First-principles data

[HSE06] Si DB with three C nearest neighbours near the interface of SiO2/4H-SiC, polar faces, 0.8 Å into the 4H-SiC from interface 1, the Si face, (0001), of 4H-SiC against SiO2, total charge -1, reaction: Si-H → bare Si + H in a nearby bond (remark: one path at one site in one model; this method missed its lab check): energy of the final state relative to the neutral passivated site alone and an electron at the conduction edge of 4H-SiC = 3.74 eV